1. a single Sn adatom on Co(0001): RPBE d_min(adatom–Co) at the lowest-energy adsorption site 2.63 angstrom, vertical adatom height in the most favourable adsorption site, referenced to the clean surface's outermost atom 2.20 angstrom, Bader charge at the most stable site 0.33 e, absolute Hirshfeld spin moment of the adatom at its most stable site 0.24 μ_B, ΔE(hcp − fcc) 0.017 eV